{"formula": "Al5AsIn2Sb6", "sg": "R3m, No. 160", "xc": "HSE06", "calculated minimum direct band gap [eV]": 0.605}
{"formula": "Sc2SeTe2", "sg": "R-3m", "xc": "r2SCAN+rVV10", "calculated minimum direct band gap [eV]": 1.285}
{"formula": "InSe2Tl", "sg": "I4/mcm, No. 140", "case": "in the TlInTe2 lattice", "lab value": "unstrained InSe2Tl (TlSe type, I4/mcm): smallest direct gap 1.36 eV (single crystal, forbidden direct transition fit, optical absorption)", "xc": "rev-vdW-DF2", "calculated minimum direct band gap [eV]": 0.978}
{"formula": "AlI6Sb", "sg": "C2/m, No. 12", "xc": "GW (G0W0@r2SCAN)", "calculated minimum direct band gap [eV]": 3.698}